DFT results

At the DFT-r2SCAN level, Ga-substituted wurtzite AlN (33.3% cation-site substitution) (0 GPa, Al<sub>32</sub>Ga<sub>16</sub>N<sub>48</sub> quasirandom supercell, single configuration, one polar domain) (remark: the same calculation in r2SCAN+rVV10 missed its lab check) shows a d<sub>33</sub> of 3.7 pm/V, a d<sub>31</sub> of -1.7 pm/V, a d<sub>15</sub> of -2.8 pm/V and a thin-film piezoelectric coefficient d33,f along c, substrate-clamped of 2.88 pm/V.

At the DFT-PBEsol level, diffusion of the interstitial C along the Σ5 (310)[001] symmetric tilt grain boundary in CsCl-type RhAl (remark: not checked against measurements) shows a migration barrier E<sub>m</sub>, [001] direction of 0.58 eV, a migration barrier E<sub>m</sub>, [1-30] direction of 2.03 eV, a minimum migration barrier over directions, relative to the bulk value of 0.05 eV and a migration barrier in the easiest direction minus the bulk's, plus the segregation energy of -2.80 eV.

At the ωB97X-D3(BJ) level, the gas-phase abstraction WH2Cp2 + Cl → WHCp2 + HCl shows a molar reaction entropy Δ<sub>r</sub>S at T = 298 K and p = 1 bar of 32.0 J/(mol K) and a reaction zero-point energy change ΔE<sub>ZPE</sub> of -8.1 kJ mol⁻¹.

At the r²SCAN on r²SCAN+rVV10 geometries level, one NO molecule in hydrogenated amorphous silicon carbonitride (a-SiCN:H, 39 at.% H, Si<sub>36</sub>N<sub>22</sub>C<sub>28</sub>H<sub>54</sub> cell) (at the migration bottleneck of one glass model, centred 2.06 Å from the nearest atom before gas insertion, tightest contact 2.21 Å from guest N to host H) (remark: not checked against measurements; the glass is a bond-switching model; the search can miss sites where the gas takes an electron or reacts; the barrier is only a lower bound for its path; the top is approximate, as no saddle converged) shows a bottleneck energy of the easiest permeation path through the glass, relative to the permeant in vacuum of 0.14 eV and a migration energy E<sub>m</sub> (deepest site to the peak of the lowest-barrier path across the glass) of 0.26 eV.

According to DFT-r2SCAN, an In atom (bonded to 4 O; 3.24 Å from the defect) at interstitial H (charge +1; as a hydroxyl; nearest metals Zn at 2.6 Å, In at 2.7 Å, In at 2.7 Å, In at 2.9 Å and Zn at 2.9 Å) in amorphous oxide with a metal composition of In:Ga:Zn = 5:1:6 (remark: such values missed their lab check, which had only other elements; a learned potential made the glass) has a quadrupole coupling constant C_Q of ¹¹⁵In of 289 MHz and a quadrupolar asymmetry parameter η<sub>Q</sub> of 0.74.

At the HSE06 ΔSCF on r²SCAN geometries level, an O atom (of a hydroxyl; neighbours Ga at 1.90 Å (which has 4 O), In at 2.28 Å (6 O), In at 2.56 Å (7 O); H at 0.979 Å; 0.98 Å from the defect) at interstitial H (charge +1; as a hydroxyl; nearest metals Ga at 2.4 Å, In at 2.7 Å, Ga at 3.0 Å, Ga at 3.0 Å and In at 3.1 Å) in In-Ga-O in the amorphous phase (In:Ga at. ratio 1:1) (remark: a learned potential made the glass; without the cell's charged background, about 0.2 eV higher per unit of positive charge) shows an O 1s core-level shift (CLS) from the mean O binding energy in the pristine film of 1.37 eV.

At the PBEsol on HSE06 geometries level, the model's 40 As atoms bonded to two Ga and two In in the In0.5Ga0.5As in a stack of fully strained In<sub>0.5</sub>Ga<sub>0.5</sub>As epilayer on InP(001) (remark: atoms' shifts narrowly missed their lab check; one small model of the interface; the alloy is an ordered stand-in) shows a mean initial-state As 3d BE shift vs. the mean line inside the In<sub>0.5</sub>Ga<sub>0.5</sub>As of 0.00 eV, a lower end of the range of initial-state As 3d binding energy shifts from the average line inside the In<sub>0.5</sub>Ga<sub>0.5</sub>As of 0.00 eV and an As 3d core-level BE shift (initial state, highest value, relative to the mean inside the In<sub>0.5</sub>Ga<sub>0.5</sub>As) of 0.00 eV.

At the r²SCAN+rVV10//rev-vdW-DF2 level, the reaction Al(CH3)2(Cp)* → Al(CH3)2* + (Cp)* on Al-terminated RuAl(100) (remark: the same calculation in rev-vdW-DF2 missed its lab check) shows an intrinsic activation energy of the surface step, from the adsorbed reactant of 0.16 eV and a transition-state energy relative to the gas-phase reactant of -1.43 eV.